Crystal  Symmetry  Method  Remark  top zone-centre optical mode [cm-1]
AgCoCl3  Cmc21, no. 36  rVV10  not the ground state; without LO-TO splitting  314